Simulation summary

Formula; Space group; Case; Theory; Remark; Hafnium-177 hyperfine interaction tensor eigenvalue closest to zero [MHz]; ¹⁷⁷Hf principal hyperfine coupling constant (middle by magnitude) [MHz]; Hafnium-177 hyperfine interaction tensor eigenvalue farthest from zero [MHz]
ordered Hf0.5Zr0.5O2; Pc; point defect V_Hf, polar orthorhombic phase, Hf and Zr in alternate (001) planes, charge -3, spin 1/2, about C1 symmetry, nucleus: Hf with 7 O at 2.02 to 2.24 Å, 2.11 Å from the atom with the most spin; DFT-HSE06; "this charge is never the stable one; the isotropic part lacks core polarization"; -19.0; -21.7; -22.5
monoclinic HfO2; -; point defect Fe_i, charge +3, spin 3/2, about Ci symmetry, nucleus: Hf with 7 O at 2.04 to 2.29 Å, 3.8 Å from the atom with the most spin, mean of 2 alike; DFT-HSE06; "hardly checked against measurements for such a metal; the isotropic part lacks core polarization"; 1.02; 1.05; 1.46